Calculated properties

scalar-relativistic r²SCAN predicts that an isolated pair of neutral O and Ta atoms (lowest electronic state found, relative to the separate atoms) (remark: not checked against measurements) has an interatomic potential energy U(r) at r = 0.2 Å of 9171.2 eV, an interatomic potential energy U(r) at r = 0.25 Å of 5602.1 eV, an interatomic potential energy U(r) at r = 0.3 Å of 3634.4 eV, an interatomic potential energy U(r) at r = 0.35 Å of 2425.0 eV, an interatomic potential energy U(r) at r = 0.4 Å of 1664.6 eV and an interatomic potential energy U(r) at r = 0.45 Å of 1177.8 eV.
DFT-r2SCAN predicts that H_O in a-GaZnO (Ga:Zn = 2:1) (charge +1, with H bonded to Ga at 1.60 Å, and 2.49 Å from the nearest O) (remark: a learned potential made the glass; this method's wavenumbers just missed their lab check) has a maximum harmonic vibrational wavenumber of H of 1796 cm-1 and a QB(H) of -0.45 e.
B2GP-PLYP-D3(BJ)//ωB97X-D3(BJ) predicts that the gas-phase ion-pair formation e⁻ + SiCl2(py) → SiCl(py)⁺ + Cl⁻ + e⁻ (py: pyridine) (remark: not checked against measurements) has a thermochemical threshold at 0 K of 6.39 eV.
ωB97M-V/C-PCM//B3LYP-D4 predicts that silicon–nitrogen bond rupture in a cluster model of polysilazane or hydrogen-rich nitride, SiH₂(NH₂)-NHSiH₃, on reaction with the HF₂⁻ anion in aqueous media (3 further explicit waters, etchant at 1 mol/L, associative path) (remark: this method missed its lab check; no saddle was found, so a constrained structure stands in for it) has a fourth transition-state free energy with respect to infinitely separated reactants (silicon–nitrogen bond cleavage, 25 °C) of 6.1 kJ mol⁻¹.
DFT-PBEsol gives interstitial H at the metastable form of the coincidence interface of Al3Sc(111) with N-terminated wurtzite AlN(000-1) (one solute atom per 1.16 nm², matched at 4:13 surface cells, rotated by 13.9°, AlN strained by 3.2% and 3.2%) (remark: the same calculation in r2SCAN missed its lab check; an idealized interface, with no sites tried inside the AlN; the clean interface may be only metastable; the conductor would break within itself first; the fracture surfaces are metastable; includes a transfer of charge that parted faces wouldn't have) a Δ(2γ_int) per solute atom in the Rice-Wang model, solute on the AlN fracture surface (negative = embrittling) of -2.01 eV.
r²SCAN-D4/SMD//B3LYP-D4 with 12 explicit outer waters gives the loss of H⁺ from the neutral complex [Co(C₂H₆O₇P₂)(H₂O)₄] to give [Co(C₂H₅O₇P₂)(H₂O)₄]⁻ in water (ligand, in any protonation state: 1-hydroxyethane-1,1-diphosphonate) (remark: the same calculation in ωB97M-V/SMD missed its lab check; the method's mean absolute error on like measurements is 2.6 log units) a −log₁₀ Ka (T = 25 °C) of 2.8.
r²SCAN-D4//ωB97X-D3(BJ) predicts that the gas-phase dissociative ionization e⁻ + Ga(NMe3) → Ga + NMe3⁺ + 2 e⁻ (remark: not checked against measurements) has a thermochemical threshold at 0 K of 8.05 eV.
r²SCAN+rVV10 gives the reaction Ge2H6(g) → Ge2H5* + H* (dissociative adsorption) at two bonded surface atoms (bare Si and bare Si) on otherwise H-passivated Si(110) surface (1.25 nm² cell) a transition-state interatomic distance of the Ge–Si bond made in the reaction of 2.97 Å, a transition-state interatomic distance of the H–Si bond made in the reaction of 1.88 Å, a TS bond length of the Ge–H bond that is cleaved of 1.74 Å and a lower bound on the magnitude of the imaginary frequency at the transition state of 498 cm-1.
DFT-r2SCAN gives HfO₂ in the polar orthorhombic Pca2_1 phase ((101) film at -3% biaxial strain, uniform polarization reversal through the tetragonal structure) (remark: not checked against measurements; the tetragonal structure is no minimum here, so the path may pass by others) a half the switched polarization along c of 57.5 μC cm⁻².
DFT-HSE06 gives the C_Al defect in α-Al₂O₃ (charge +2, spin 1/2, about C1 symmetry, nucleus: Al with 5 O at 1.80 to 1.93 Å, 1.88 Å from the atom with the most spin) an e²qQ/h of ²⁷Al of 5.63 MHz, an asymmetry parameter η of 0.83, a Voronoi atomic spin population ρ of -0.004 electrons, a spin-up minus spin-down s occupation in the atom's PAW sphere of -0.002 electrons and a p contribution to the site's PAW-sphere spin magnetisation of -0.004 electrons.
DFT-r2SCAN gives an O atom (bonded to 1 Ga and 2 Zn; 2.62 Å from the defect) at interstitial H (charge +1; as a hydroxyl; nearest metals Zn at 2.5 Å, Zn at 2.5 Å, Zn at 2.5 Å, In at 2.6 Å and Zn at 3.1 Å) in a-In–Ga–Zn–O with cation ratio In:Ga:Zn = 1:3:6 (remark: such values missed their lab check; a learned potential made the glass) a ¹⁷O quadrupolar coupling constant C_Q of 4.95 MHz and an electric field gradient asymmetry parameter of 0.54.
rev-vdW-DF2 predicts that one W atom on a free-standing pristine TaS₂ monolayer with the trigonal prismatic 1H structure (at the transition state for passing through) has an energy penalty for distorting the sheet of 5.97 eV.
DFT-PBEsol predicts that the Hᵢ defect in diamond-cubic Ge (space group Fd3̄m, no. 227) (in the lowest form on its migration path) (remark: the same calculation in r2SCAN missed its lab check) has a lowest principal elastic dipole moment at charge +1 and EF = Ev (positive sign: defect expands the lattice) of 4.3 eV, a P2 (principal elastic dipole components ordered P1 ≤ P2 ≤ P3, positive = expansive), q = +1, EF = E_VBM of 4.3 eV and a largest principal value of the elastic dipole tensor in charge state +1 with the Fermi level at the VBM (positive for lattice expansion) of 7.9 eV.
DFT-r2SCAN gives TaN (space group P6̄m2, no. 187) (WC-type structure, in shear on (11-22) along [-1-123], other stresses relaxed) a ΔV/V0 at shear strain γ = 21% of 1.4 %, a ΔV/V0 at shear strain γ = 24.5% of 2.4 %, a ΔV/V0 at shear strain γ = 28% of 3.8 %, a ΔV/V0 at shear strain γ = 29.8% of 4.7 % and a ΔV/V0 at shear strain γ = 31.5% of 5.8 %.
PBE0-D3(BJ)//ωB97X-D3(BJ) predicts that the O-loss channel forming SbO⁻ in DEA to gaseous SbO₂ (remark: not checked against measurements) has a thermochemical threshold at 0 K of 1.43 eV.
ωB97X-D3(BJ) predicts that gaseous MoCl(OH)⁺ (quartet, cation of: chloro(hydroxo)molybdenum) has a ZPVE of 0.393 eV.
a mean-field microkinetic model on rev-vdW-DF2 (worse than guessing on published processes) predicts that thermally activated ALD of IrSi using Ir(CH3COCHCOCH3)3/SiH₂I₂ cycles on IrSi(011) terminated by silicon (cell edges b < a < c) (doses: 10 Pa for 2 s then 100 Pa for 10 s, with 5 s purges, acac: acetylacetonate) (remark: this model missed its lab check; growth from the precursor alone may be false; the model has no sink for the precursor's carbon, so any that stays limits growth; some by-products' volatility is assumed; by-products leave only because the model's crowding weakens their binding; unlimited, CVD-like growth from an endless supply of gas, off the film's composition, with solid C favoured) has a net GPC (Ir, 300 °C) of 4.0 atoms/nm² and a net GPC (Si, 300 °C) of 6.6 atoms/nm².
r²SCAN-D4//ωB97X-D3(BJ) gives the gas-phase dissociative electron attachment e⁻ + Si(CH2SiMe3)F3 → SiF3⁻ + CH2SiMe3 (remark: not checked against measurements) a thermochemical threshold at 0 K of 1.95 eV.
PBEsol ΔSCF on r²SCAN+rVV10 geometries predicts that a surface O atom (bonded to Ru, and to C of the adsorbate; 0.8 Å above the adsorbate-free surface's top heavy atom) beside reacted PhSH (split into C6H5S (on O and Ru) and H (on Ru)) on Ru(0001) with a quarter monolayer of atomic oxygen adsorbed at hcp hollows in a (2×2) arrangement (coverage 0.99 per nm²) (remark: its lab check passed, but had no case like this; other products may be lower) has an O 1s core-electron binding energy (CEBE) from EF on a scale anchored to one measured line of 529.92 eV.
transition-state theory on r²SCAN+rVV10 gives the reaction O-H* + Ru(C6H6)(chd) → O-Ru(C6H6)(chd·H)* (Ru(C6H6)(chd) = (benzene)(1,3-cyclohexadiene)ruthenium) at a full inhibitor layer of bis(dimethylamino)dimethylsilane (bound by SiMe2(NMe2)2 + H* → SiC4H12N* + C2H7N; 0.7 per nm²) on methylated amorphous SiO₂ with 2.8 × 10¹⁴ Si-CH₃/cm² and 1.4 × 10¹⁴ OH/cm² (SiOCH model) (1.45 nm² cell, gas at 10 Pa) (remark: not checked against measurements; a spectator ligand has slipped on or left its metal; one patch of a glass that a learned potential made; the slab may have a lower form; with estimated vibrations) an activation energy for reaction out of the adsorbed state from the Arrhenius equation at 250 °C of 2.16 eV, a log10 A (s⁻¹), reaction from the adsorbed state, 250 °C of 11.5, a log10 of the first-order rate constant for reaction of the adsorbed species, in s⁻¹, at 250 °C of -9.3, a lg(k_rev/s⁻¹), T = 250 °C of -2.5 and a log10 of the reaction probability at 250 °C of -21.8.
RPBE predicts that a near-interface Ga dangling bond with three N back-bonds at Al₂SiO₅/GaN(0001) (0.9 Å into the GaN from interface 1, the Ga face, (0001), of GaN against Al2SiO5, total charge 0, reaction: Ga• + H2 → Ga-H + H) (remark: one path at one site in one model; the released atom ends up bonded, not free; not checked against measurements) has an EIS relative to neutral DB + H₂(g) of 1.46 eV, a TS energy referenced to the separated reactants, neutral dangling bond and gas-phase H₂ of 2.13 eV and an energy of the separated products relative to the separated reactants of 1.75 eV.
ωB97X-D3(BJ) predicts that gaseous Zr(O)H2 (name: dihydridooxozirconium) has a Hirshfeld atomic charge of Zr of 0.85 e, a Hirshfeld atomic charge of O of -0.45 e and a q_Hirshfeld per H atom of -0.20 e.
rev-vdW-DF2//PBE0-D3(BJ) predicts that the gas-phase reaction AlF3 → AlF2 + F (remark: not checked against measurements) has a 298 K enthalpy of reaction of 640.5 kJ mol⁻¹.
r²SCAN+rVV10 predicts that AlMe2Cl adsorbed on bare NiAl(110) (coverage 1.08 per nm², intact) has a surface deformation energy of 0.10 eV, an adsorbate preparation energy of 1.16 eV, an interaction energy of the deformed adsorbate and surface of -2.51 eV and a nonlocal correlation contribution to the adsorption energy (dispersion) of -0.40 eV.